Computed values

When NH3 adsorbed on Ru(10-15) precovered with 1.2 chd per nm² (1.69 nm² cell, chd: 1,3-cyclohexadiene) is calculated with rev-vdW-DF2, the net Bader charge of the adsorbate is 0.12 e, the adsorption-induced work function change is -0.40 eV and the upper end of the adsorbate's harmonic vibrational spectrum is 3433 cm⁻¹.
We ran rev-vdW-DF2 on Al(CH3)2Cl adsorbed on Al-terminated RuAl(100) precovered with 1.9 dmbd per nm² (1.61 nm² cell, dmbd: 2,3-dimethylbutadiene) and found that its net Bader charge of the adsorbate is -0.37 e, its adsorption-induced work function change is 0.15 eV and its upper end of the adsorbate's harmonic vibrational spectrum is 3032 cm⁻¹.